Simulation summary

CsIrSe2 (space group P-3m1); PBEsol; C13: 34.61 GPa; C33: 99.22 GPa; C44: 28.73 GPa; ν_VRH: 0.270; vL (polycrystal): 3.705 km/s; transverse elastic wave velocity in the polycrystal: 2.080 km/s
Au2AgPdIn2 (space group C2); HSE06 (remark: doubtful: the cells may differ in a second way, such as a distortion that only some of them made, so their differences needn't come from the stated change); lowest q = 0 optical phonon frequency ν_opt (minus sign if imaginary): 44.32 cm^-1
Sr4PbTe4Se (space group Cm); SevenNet-l3i5 (machine-learned potential); GH: 16.11 GPa; modulus of elasticity (Hill average): 41.39 GPa; maximum zone-centre vibrational frequency of the computational cell: 117.3 cm^-1; alloy formation enthalpy from the I4/m parent compounds Sr4PbSe5 and Sr4PbTe5: 9.677 meV per atom; ν_VRH: 0.285; vL (polycrystal): 3.206 km/s
Ag2ZnGeSe2S2 (space group C2); PET-OMAD-S (machine-learned potential); mean atomic volume: 22.4 Å³ per atom